Computed values

[r²SCAN] Pd5HgSe (P4/mmm): average Bader charge of Pd = 0.00 e, average Bader charge of Hg = 0.13 e, average Bader charge of Se = -0.11 e
[r²SCAN] BaAu5Ga2 (Pnma): average Bader charge of Ba = 1.40 e, average Bader charge of Au = -0.54 e, average Bader charge of Ga = 0.66 e
[r²SCAN] Ni15PtAl4 (P4/mmm): average Bader charge of Ni = -0.50 e, average Bader charge of Pt = -0.65 e, average Bader charge of Al = 2.03 e
[r²SCAN] Y2RuPd (P4/mmm): average Bader charge of Y = 1.58 e, average Bader charge of Ru = -1.65 e, average Bader charge of Pd = -1.51 e
[r²SCAN] Sr2CuAl2 (Immm): average Bader charge of Sr = 1.24 e, average Bader charge of Cu = -1.49 e, average Bader charge of Al = -0.50 e
[r²SCAN+rVV10] C12H6N2O4Pb (Pmn21): average Bader charge of Pb = 1.47 e, average Bader charge of C = 0.47 e, average Bader charge of O = -1.26 e, average Bader charge of N = -1.32 e, average Bader charge of H = 0.10 e
[r²SCAN] RbTi2SbO6 (C2/c): average Bader charge of Rb = 0.86 e, average Bader charge of Ti = 2.25 e, average Bader charge of Sb = 2.00 e, average Bader charge of O = -1.23 e
[r²SCAN] Ag6HfF12 (R-3): average Bader charge of Ag = 0.98 e, average Bader charge of Hf = 2.90 e, average Bader charge of F = -0.73 e
[r²SCAN+rVV10] Cs3TlHg2Br8 (P-3m1): average Bader charge of Cs = 0.88 e, average Bader charge of Tl = 0.66 e, average Bader charge of Hg = 0.68 e, average Bader charge of Br = -0.58 e
[r²SCAN+rVV10] cotunnite (PbCl2) (Pnma): average Bader charge of Pb = 1.37 e, average Bader charge of Cl = -0.68 e
[r²SCAN] La3MgC4 (C2/m): average Bader charge of La = 1.32 e, average Bader charge of Mg = 0.91 e, average Bader charge of C = -1.22 e
[r²SCAN] Ta2MnAl3 (R-3m): average Bader charge of Ta = 0.31 e, average Bader charge of Mn = -3.14 e, average Bader charge of Al = 0.84 e
[r²SCAN] Sc4RuPt3 (I4/mmm): average Bader charge of Sc = 1.64 e, average Bader charge of Ru = -1.28 e, average Bader charge of Pt = -1.76 e
[r²SCAN] Ti2MoZn (P4/mmm): average Bader charge of Ti = 1.12 e, average Bader charge of Mo = -1.25 e, average Bader charge of Zn = -0.99 e
[r²SCAN] MnN (P-1): average Bader charge of Mn = 1.50 e, average Bader charge of N = -1.50 e
[r²SCAN] LaYNi2Si2 (P-3m1): average Bader charge of La = 1.48 e, average Bader charge of Y = 1.76 e, average Bader charge of Ni = -0.90 e, average Bader charge of Si = -0.72 e